First-principles data

Calculations on CH3C(CH2)CH2 on Ru(10-11) with rev-vdW-DF2 yield a minimum adsorbate–surface C–Ru distance of 2.12 Å, a minimum adsorbate–surface H–Ru distance of 2.00 Å, a carbon–hydrogen bond length in the adsorbate of 1.15 Å and a maximum C-C bond length within the adsorbate of 1.50 Å.